{"compound": "Ag₃MnCa₂Ge₄", "space_group": "C222, No. 21", "method": "DFT-r2SCAN", "density of states within about 0.4 eV of the Fermi level [states/eV per atom]": 0.321, "spin polarisation near the Fermi level [%]": -1.01, "largest spin moment on one atom [μB]": 3.927, "energy of mixing from CaAg2Ge2 and CaMn2Ge2 in the I4/mmm structure [meV/atom]": -10.24}
{"compound": "PdRuSi", "space_group": "P4/nmm, No. 129", "method": "DFT-r2SCAN", "density of states within about 0.4 eV of the Fermi level [states/eV per atom]": 0.888, "highest zone-centre vibration of the computed cell [cm⁻¹]": 421.3}
{"compound": "Mo₃ReSe₈", "space_group": "P6̄m2, No. 187", "method": "MS2", "density of states within about 0.4 eV of the Fermi level [states/eV per atom]": 0.306}
{"compound": "Ru6Zn2SiGe3", "space_group": "I4mm", "method": "vdW-DF-cx", "density of states within about 0.4 eV of the Fermi level [states/eV per atom]": 0.644}
{"compound": "VTiZr₄Hf₂N₄", "space_group": "Imm2, No. 44", "method": "AM05", "density of states within about 0.4 eV of the Fermi level [states/eV per atom]": 0.527}
{"compound": "Al₄Zn₂PdNiEu₂", "space_group": "Amm2, No. 38", "method": "DFT-HSE06", "density of states within about 0.4 eV of the Fermi level [states/eV per atom]": 0.497, "spin polarisation near the Fermi level [%]": 2.30, "highest zone-centre vibration of the computed cell [cm⁻¹]": 311.7, "largest spin moment on one atom [μB]": 6.957, "energy of mixing from EuNiZnAl2 and EuPdZnAl2 in the I4mm structure [meV/atom]": -1.626}
{"compound": "SiGe4C", "space_group": "Cm", "method": "DFT-r2SCAN", "density of states within about 0.4 eV of the Fermi level [states/eV per atom]": 0.047, "highest zone-centre vibration of the computed cell [cm⁻¹]": 647.5, "energy of mixing from Si5C and Ge5C in the Imm2 structure [meV/atom]": 35.56}
{"compound": "ordered Sr₀.₅Ca₀.₅La₂CSn", "space_group": "I4/mmm, No. 139", "method": "vdW-DF-C09", "density of states within about 0.4 eV of the Fermi level [states/eV per atom]": 0.354}
{"compound": "MgHf2In3", "space_group": "P4/mmm", "method": "WC", "density of states within about 0.4 eV of the Fermi level [states/eV per atom]": 0.548}
{"compound": "PbPtSe", "space_group": "Pca2₁, No. 29", "method": "DFT (LDA)", "density of states within about 0.4 eV of the Fermi level [states/eV per atom]": 0.236}
{"compound": "SnSi6C2Ge5", "space_group": "R3m", "method": "DFT-HSE06", "density of states within about 0.4 eV of the Fermi level [states/eV per atom]": 0.034}
{"compound": "ordered Zr₀.₅Ti₀.₅TaMo₃", "space_group": "Amm2, No. 38", "method": "SCAN", "density of states within about 0.4 eV of the Fermi level [states/eV per atom]": 0.826}
{"compound": "Sn₄Ir₄CuZn", "space_group": "C2/m, No. 12", "method": "DFT-PBEsol", "density of states within about 0.4 eV of the Fermi level [states/eV per atom]": 0.464, "shear modulus (Hill average) [GPa]": 54.14, "Young's modulus (Hill average) [GPa]": 146.3, "highest zone-centre vibration of the computed cell [cm⁻¹]": 212.3, "energy of mixing from ZnIr2Sn2 and CuIr2Sn2 in the P-3m1 structure [meV/atom]": -1.054, "Poisson's ratio (Hill average)": 0.351}
{"compound": "Pb₃SnRh₂", "space_group": "Pn3̄m, No. 224", "method": "DFT-HSE06", "remark": "doubtful", "density of states within about 0.4 eV of the Fermi level [states/eV per atom]": 0.423, "energy of mixing from RhSn2 and RhPb2 in the Fm-3m structure [meV/atom]": 23.31}
{"compound": "Zn₄Au₂Pt₃Rh₃", "space_group": "I4/mmm, No. 139", "system": "under uniaxial strain of -2.4% in the [001] direction, other dimensions fixed", "method": "r2SCAN+SOC", "density of states within about 0.4 eV of the Fermi level [states/eV per atom]": 0.635}
{"compound": "TiNbTa₂S₈", "space_group": "Pmm2, No. 25", "method": "HSE06+D3(BJ)", "remark": "doubtful: the cell isn't fully relaxed", "density of states within about 0.4 eV of the Fermi level [states/eV per atom]": 0.193, "spin polarisation near the Fermi level [%]": 26.02, "largest spin moment on one atom [μB]": 0.327}
{"compound": "Sn₂Mn₂InLi", "space_group": "Imma, No. 74", "method": "DFT-HSE06", "density of states within about 0.4 eV of the Fermi level [states/eV per atom]": 0.292, "largest spin moment on one atom [μB]": 4.406}
{"compound": "Sn₃TaSe₈", "space_group": "P2/m, No. 10", "method": "HSE06+D3(BJ)", "density of states within about 0.4 eV of the Fermi level [states/eV per atom]": 0.160}
{"compound": "MgSc₂", "space_group": "Cmcm, No. 63", "method": "DFT-r2SCAN", "density of states within about 0.4 eV of the Fermi level [states/eV per atom]": 1.197}
{"compound": "Ru₃LaSr₂O₉", "space_group": "P3̄m1, No. 164", "method": "LDA+U", "density of states within about 0.4 eV of the Fermi level [states/eV per atom]": 0.710, "spin polarisation near the Fermi level [%]": -8.52, "largest spin moment on one atom [μB]": 0.758}
{"compound": "Al₆Ga₂GdLa", "space_group": "Amm2, No. 38", "method": "PBEsol+SOC", "density of states within about 0.4 eV of the Fermi level [states/eV per atom]": 0.678, "largest spin moment on one atom [μB]": 6.709, "largest orbital moment on one atom, in size [μB]": 0.144, "energy of mixing from LaGaAl3 and GdGaAl3 in the I4mm structure [meV/atom]": 3.177}
{"compound": "GaAl₂Zn₉", "space_group": "P1̄, No. 2", "method": "optB86b-vdW", "density of states within about 0.4 eV of the Fermi level [states/eV per atom]": 0.278}
{"compound": "NiRhHgMg₃", "space_group": "C2, No. 5", "method": "HISS", "density of states within about 0.4 eV of the Fermi level [states/eV per atom]": 0.281, "energy of mixing from Mg4RhNi and Hg4RhNi in the I422 structure [meV/atom]": -56.84}
{"compound": "Al₂ZrB₆", "space_group": "R3̄m, No. 166", "method": "DFT (LDA)", "density of states within about 0.4 eV of the Fermi level [states/eV per atom]": 0.209, "energy of mixing from ZrB2 and AlB2 in the P6/mmm structure [meV/atom]": 108.4}
{"compound": "ordered Ta₀.₅Nb₀.₅WMo₄", "space_group": "P1̄, No. 2", "system": "(100)-plane biaxial strain: +2.4%", "method": "DFT-HSE06", "density of states within about 0.4 eV of the Fermi level [states/eV per atom]": 0.384, "mean in-plane stress, positive in tension [GPa]": 9.987}
{"compound": "CuInTe₂", "space_group": "P4̄2₁m, No. 113", "system": "same cell size and shape as ScCuTe₂", "method": "DFT-PBEsol", "density of states within about 0.4 eV of the Fermi level [states/eV per atom]": 0.428, "highest zone-centre vibration of the computed cell [cm⁻¹]": 195.3}
{"compound": "BiCo₄In₄Sb₃", "space_group": "P4̄3m, No. 215", "system": "uniaxial strain ε = +1% along [110]", "method": "OFR2", "density of states within about 0.4 eV of the Fermi level [states/eV per atom]": 0.786}
{"compound": "FeSi-type SnRh", "method": "DFT-PBEsol", "density of states within about 0.4 eV of the Fermi level [states/eV per atom]": 0.376}
{"compound": "Hf₂AlY₃N₄", "space_group": "Cm, No. 8", "method": "BEEF-vdW", "density of states within about 0.4 eV of the Fermi level [states/eV per atom]": 0.443, "energy of mixing from Al2HfN2 and Y2HfN2 in the R-3m structure [meV/atom]": 14.72}
{"compound": "In₃HfLi₂", "space_group": "P4/mmm, No. 123", "method": "DFT-PBEsol", "density of states within about 0.4 eV of the Fermi level [states/eV per atom]": 0.393, "highest zone-centre vibration of the computed cell [cm⁻¹]": 339.7}
{"compound": "Hg₄Cd₃ZnMg₄", "space_group": "P4̄3m, No. 215", "system": "same cell size and shape as Mg₄ZnCd₃In₄", "method": "MS-PBEl", "density of states within about 0.4 eV of the Fermi level [states/eV per atom]": 0.385}
{"compound": "L10 NiMn", "method": "rMS-RPBEl", "density of states within about 0.4 eV of the Fermi level [states/eV per atom]": 0.807, "largest spin moment on one atom [μB]": 3.549}